First-principles data

Al1 Mg2 Na1 S3 Se1 (Cm, monoclinic), +2% biaxial strain in the (010) plane by HSE => lattice parameter a 8.672 Å, cell length b 8.391 Å, lattice constant c 6.768 Å, ρ 2.369 g/cc, average nearest-neighbor distance 2.386 Å, shortest bond length from Se to its first coordination sphere 2.392 Å
Ge2 Pt2 Se1 Te1 (P2$_{1}$, monoclinic), +1% uniaxial strain along [010] by HSE => lattice parameter a 6.138 Å, cell length b 6.216 Å, lattice constant c 6.141 Å, ρ 10.52 g/cc, average nearest-neighbor distance 2.516 Å, shortest bond length from Te to its first coordination sphere 2.616 Å
Al1 As3 Ni12 (P4/mmm, tetragonal) by r²SCAN => lattice parameter a 3.541 Å, lattice constant c 14.18 Å, ρ 8.927 g/cc, average nearest-neighbor distance 2.480 Å
Ga2InPAs2 (P3m1), +3% biaxial strain in the (0001) plane by HSE => lattice parameter a 4.187 Å, lattice constant c 19.74 Å, ρ 4.820 g/cc, average nearest-neighbor distance 2.471 Å, shortest bond length from As to its first coordination sphere 2.466 Å, maximum distance from As to its first-shell neighbors 2.637 Å
BSe (R-3m) by r2SCAN+rVV10 => lattice parameter a 3.257 Å, lattice constant c 21.24 Å, ρ 4.585 g/cc, average nearest-neighbor distance 1.888 Å, minimum distance from B to any other atom 1.682 Å
Mo3 W4 (I4/mmm, tetragonal) by r²SCAN => lattice parameter a 3.165 Å, lattice constant c 22.15 Å, ρ 15.32 g/cc, average nearest-neighbor distance 2.739 Å, shortest bond length from W to its first coordination sphere 2.739 Å, maximum distance from W to its first-shell neighbors 2.744 Å
AgCu2GaTe4 (I-42m), +1% biaxial strain in the (001) plane by r²SCAN => lattice parameter a 6.160 Å, lattice constant c 11.67 Å, ρ 6.115 g/cc, average nearest-neighbor distance 2.591 Å, shortest bond length from Te to its first coordination sphere 2.559 Å, maximum distance from Te to its first-shell neighbors 2.737 Å
Hf1 Se2 Sn1 Te2 (C2/m, monoclinic) by rev-vdW-DF2 => lattice parameter a 14.38 Å, cell length b 3.853 Å, lattice constant c 7.179 Å, ρ 6.841 g/cc, average nearest-neighbor distance 2.800 Å, conventional-cell β 119.9 deg